First-principles data

According to DFT (PBE), Si2GeO6 [C222] (remark: doubtful: the cell and its end members may not have kept one structure) has an E_mix (ref. SiO2 and GeO2, both P6422) of 4.027 meV per atom.